According to DFT-HSE06, the monoclinic GdBiO3(010) surface (#8) (top layer Gd, then 2 O, from the bulk band edges) has an electron affinity of 0.74 eV. At the DFT-r2SCAN level, the orthorhombic CaSnO3(100) surface (top layer 2 O, then Ca, from the bulk band edges) shows an electron affinity of 4.02 eV. According to DFT-HSE06, the monoclinic Ca2Fe7O11(110) surface (#12) (top layer O, then Ca, from the bulk band edges) has an electron affinity of 2.46 eV. According to DFT-HSE06, the (101) surface of Ba2Mn2OSe2F2 (I4/mmm) (ending in half a plane of Se over Mn, from the bulk band edges) has an electron affinity of 2.82 eV. At the DFT-r2SCAN level, the (110) surface of type-I clathrate Si (Pm-3n) (ending in 2 Si over 2 Si, Si and Si, from the bulk band edges) shows an electron affinity of 3.93 eV. In experiments on Si (diamond, Fd-3m), the electron affinity is 4.01 eV (298 K). According to DFT-HSE06, the rhombohedral Sr6Rh5O15(21-31) surface (#155) (top layer O (out of RhO2), then Sr (out of SrO), a half layer of O, Rh, SrO, RhO, 2 O and RhO2, from the bulk band edges) has an electron affinity of 3.30 eV. At the r²SCAN+rVV10 level, the monoclinic C3H5LiO4(11-2) surface (#14) (top layer H (out of Li2H5CO), then Li2H4CO (out of Li2H5CO) and HO3, from the bulk band edges) shows an electron affinity of 1.25 eV. According to DFT-HSE06, the (001) surface of Ta2O5 (C2) (ending in O over Ta, from the bulk band edges) has an electron affinity of 6.57 eV. Measurements on Ta2O5 (phase not stated) find an electron affinity of 3.3 eV. According to DFT-r2SCAN, the (110) surface of AgMg2AlS4 (I-42m) (ending in S over 2 Mg, from the bulk band edges) has an electron affinity of 3.27 eV. At the r²SCAN+U level, the triclinic Bi2MnCrO6(110) surface (#1) (top layer O, then O and O, from the bulk band edges) shows an electron affinity of 3.80 eV. According to DFT-HSE06, the orthorhombic NaNb6O15F(010) surface (#38) (top layer Nb2O3, then O, from the bulk band edges) has an electron affinity of 5.71 eV. According to r²SCAN+rVV10, the orthorhombic Te2SO7(100) surface (#31) (top layer O, then Te, from the bulk band edges) has an electron affinity of 3.46 eV. At the DFT-r2SCAN level, the (01-12) surface plane of nowackiite (Cu6Zn3As4S12) (top layer CuS, then CuS and Zn, from the bulk band edges) shows an electron affinity of 4.33 eV. According to DFT-HSE06, the (11-20) surface of Sr2YSbO6 (R-3) (ending in O over O and O, from the bulk band edges) has an electron affinity of 1.44 eV. According to DFT-HSE06, the monoclinic Sr3CaSn4O12(010) surface (#6) (top layer 2 O, then 2 Sn, from the bulk band edges) has an electron affinity of 3.34 eV. According to DFT-r2SCAN, the orthorhombic Eu(BH4)2(001) surface (#60) (top layer H, then H, from the bulk band edges) has an electron affinity of 2.54 eV. According to DFT-r2SCAN, the (10-1) surface of Ba2BiO4 (P1) (ending in half a plane of BiO2 over Ba, from the bulk band edges) has an electron affinity of 2.80 eV. According to DFT-HSE06, the kagome-staircase Ni3V2O8(010) surface (top layer a half layer of NiO2, then NiVO2, from the bulk band edges) has an electron affinity of 3.41 eV. According to DFT-r2SCAN, the tetragonal MgBeSn2P4(112) surface (#82) (top layer 2 P (out of 3 P), then MgBeSn2, from the bulk band edges) has an electron affinity of 4.26 eV. At the DFT-HSE06 level, the hexagonal K6CoS4(11-20) surface (#186) (top layer K, then KS, from the bulk band edges) shows an electron affinity of 0.23 eV. According to DFT-r2SCAN, the stannite-type Cu2MnSnSe4(103) surface (top layer a half layer of Cu, then Se and Mn, from the bulk band edges) has an electron affinity of 5.24 eV. At the DFT-HSE06 level, the (100) surface of AuGa5Te8 (C2) (ending in half a plane of Te over Ga, from the bulk band edges) shows an electron affinity of 4.60 eV. According to DFT-r2SCAN, the orthorhombic BaSr3O4(130) surface (#65) (top layer a half layer of BaSr, then O, from the bulk band edges) has an electron affinity of -0.35 eV. At the DFT-r2SCAN level, the (10-10) surface of Sc7Cl12 (R3) (ending in Cl over Cl, Cl (out of ScCl), Sc, Cl, Sc, Cl, Cl, Sc and Sc, from the bulk band edges) shows an electron affinity of 3.72 eV. According to DFT-HSE06, the (111) surface of Ru2CrGe (Fm-3m) (ending in Ru over Cr, from the bulk band edges) has an electron affinity of 3.56 eV. At the r²SCAN+rVV10 level, the orthorhombic K3NbS4(001) surface (#62) (top layer KS, then 2 S, Nb and 2 K, from the bulk band edges) shows an electron affinity of 3.43 eV. At the r²SCAN+rVV10 level, the (11-24) surface of KZnAs (P63/mmc) (ending in KZnAs over KZnAs, from the bulk band edges) shows an electron affinity of 2.68 eV. According to DFT-HSE06, the cubic TiV2O4(111) surface (#227) (top layer a half layer of V, then 4 O, from the bulk band edges) has an electron affinity of 1.32 eV. According to DFT-HSE06, the orthorhombic ZrSe3(130) surface (#63) (top layer Se, then Se (out of ZrSe), Zr (out of ZrSe), Se and Se, from the bulk band edges) has an electron affinity of 4.52 eV. According to r²SCAN+rVV10, the monoclinic InSb2S4Cl(001) surface (#12) (top layer SbS, then S, from the bulk band edges) has an electron affinity of 3.77 eV. At the DFT-r2SCAN level, the orthorhombic KNOF2(210) surface (#62) (top layer F, then N, from the bulk band edges) shows an electron affinity of 3.69 eV. At the DFT-HSE06 level, the tetragonal Ag2MgSnSe4(112) surface (#82) (top layer 3 Se (out of 4 Se), then Ag2MgSn, from the bulk band edges) shows an electron affinity of 5.20 eV.